Compound; Functional; Remark; Result
a-Al0.55Hf0.28Ti0.17O1.72; r2SCAN with HSE06's shift; a learned potential made the glass; "calculated Tauc optical gap 4.38 eV; n at 633 nm 1.953"
a-La0.32Nb0.28Zr0.28Bi0.12O1.92; r2SCAN with HSE06's shift; a learned potential made the glass; "calculated Tauc optical gap 4.17 eV; n at 633 nm 2.175"
a-Ti0.8Si0.2O2; r2SCAN with HSE06's shift; a learned potential made the glass; "calculated Tauc optical gap 4.17 eV; n at 633 nm 2.209"
a-Ge0.13As0.4Te0.08Se0.39; r2SCAN with HSE06's shift; "a learned potential made the glass; this method failed a lab check: Tauc gap, between like materials"; calculated Tauc optical gap 1.07 eV
a-Zr0.71Al0.29O1.86; r2SCAN with HSE06's shift; a learned potential made the glass; "calculated Tauc optical gap 5.28 eV; n at 633 nm 2.080"
amorphous Si53Mg47 oxide; r2SCAN with HSE06's shift; a learned potential made the glass; "calculated Tauc optical gap 5.80 eV; n at 633 nm 1.569"
amorphous Hf63Ba37 oxide; r2SCAN with HSE06's shift; a learned potential made the glass; "calculated Tauc optical gap 5.31 eV; n at 633 nm 1.961"
a-B0.31Si0.3Mg0.27Al0.12O1.51; r2SCAN with HSE06's shift; a learned potential made the glass; "calculated Tauc optical gap 6.56 eV; n at 633 nm 1.548"
a-La0.53Zr0.4Ge0.07O1.73; r2SCAN with HSE06's shift; a learned potential made the glass; "calculated Tauc optical gap 5.23 eV; n at 633 nm 2.092"
a-Ge0.31Se0.15S0.54; r2SCAN with HSE06's shift; "a learned potential made the glass; this method failed a lab check: Tauc gap, between like materials"; calculated Tauc optical gap 2.21 eV
a-In0.43Ge0.3Zn0.27O1.52; r2SCAN with HSE06's shift; a learned potential made the glass; "calculated Tauc optical gap 2.43 eV; n at 633 nm 2.000"
amorphous Hf77Al15Mg8 oxide; r2SCAN with HSE06's shift; a learned potential made the glass; "calculated Tauc optical gap 5.57 eV; n at 633 nm 2.030"
a-Ge0.24Se0.46S0.3; r2SCAN with HSE06's shift; "a learned potential made the glass; this method failed a lab check: Tauc gap, between like materials"; calculated Tauc optical gap 1.97 eV
a-Hf0.78Y0.22O1.89; r2SCAN with HSE06's shift; a learned potential made the glass; "calculated Tauc optical gap 5.46 eV; n at 633 nm 2.057"
a-Hf0.38Te0.62O2; r2SCAN with HSE06's shift; a learned potential made the glass; "calculated Tauc optical gap 3.71 eV; n at 633 nm 2.088"
amorphous Si80Zn20 oxide; r2SCAN with HSE06's shift; a learned potential made the glass; "calculated Tauc optical gap 5.21 eV; n at 633 nm 1.511"